First-principles data

Ba2Pd2Bi in Immm
functional: r2SCAN+rVV10
Bi 6p electron count per atom (filled states): 4.2
occupied Bi 6p band center relative to the Fermi level: -2.29 eV

GaSAt in #14
functional: r2SCAN+rVV10
magnitude of the S quadrupole coupling constant: 14.7 MHz
max. NQR freq. (S): 7.46 MHz
electric field gradient (EFG) Vzz at astatine nuclei: 157 ×10²¹ V/m²
(Vxx − Vyy)/Vzz at the At site: 0.12

GaTl4Br5 in #139
functional: r2SCAN+rVV10
Br 4p electron count per atom (filled states): 5.3
mean energy of the filled bromine 4p states measured from the valence band edge: -2.32 eV

Sr2Cu3AgSn4 in P-4m2
functional: r²SCAN
compression modulus: 65 GPa

Cu2TlRb2Cl6 in #2
functional: r2SCAN+U+rVV10
formation energy: -1.33 eV per atom

ZrSr7Si6O21 in #148
functional: r²SCAN
Zr 4d electron count per atom (filled states): 1.7
mean energy of the filled zirconium 4d states measured from the valence band edge: -3.60 eV
Si 3p electron count per atom (filled states): 0.9
mean energy of the filled silicon 3p states measured from the valence band edge: -3.58 eV
O 2p electron count per atom (filled states): 5.2
mean energy of the filled oxygen 2p states measured from the valence band edge: -2.03 eV

RbMgCl3 in P63/mmc
functional: r2SCAN+rVV10
basal-plane hole effective mass: 1.6 m_0
hole effective mass along c: 2.9 m_0

Ga3Pt3Mg in #148
functional: r²SCAN
interband contribution to ε2 at 3 eV: 15
interband contribution to ε2 at 5 eV: 7.3

K5TeO6 in #12
functional: r²SCAN
PDOS(EF) of tellurium 5s orbitals per eV per atom of Te: 0.00
PDOS(EF) of tellurium 5p orbitals per eV per atom of Te: 0.001
PDOS(EF) of oxygen 2p orbitals per eV per atom of O: 1.44

CsPaPo3 in Pm-3m
functional: r2SCAN+rVV10 shifted to the HSE06 gap
RI (long-wavelength limit): 4.07
electronic contribution to the dielectric constant: 16.6
refractive index n (λ = 589 nm): 3.03
photon energy hν at the 1 per micron onset of direct absorption: 0.67 eV
computed absorption edge offset above Eg: 0.05 eV
photon energy hν at the 10 per micron onset of direct absorption: 0.69 eV

K2Sc(CO3)(PO4) in P21/m
functional: r²SCAN
average Bader charge of K: 0.88 e
average Bader charge of Sc: 2.17 e
average Bader charge of C: 2.36 e
average Bader charge of P: 3.88 e
average Bader charge of O: -1.45 e

GaOF in #14
functional: r²SCAN
hole effective mass at 2 degrees from the crystallographic c direction: 3.4 m_0
hole effective mass along [010]: 6.3 m_0
hole effective mass at 2 degrees from the direction perpendicular to the bc plane: 28 m_0